Computed values

According to LAK, In3Al3P3SbAs2 (space group No. 157) (remark: doubtful: it includes the strain energy of another functional's geometry) has a mixing enthalpy with respect to P3m1 InAlPAs and P3m1 InAlPSb of 3.225 meV/atom. According to PBE, In3Al3P3Sb2As (space group No. 157) has a mixing enthalpy with respect to P3m1 InAlPAs and P3m1 InAlPSb of 1.926 meV/atom, a G_Hill of 28.25 GPa, an aggregate Young's modulus Y (VRH) of 72.26 GPa and a maximum phonon frequency at Γ (simulation cell) of 334.7 cm⁻¹.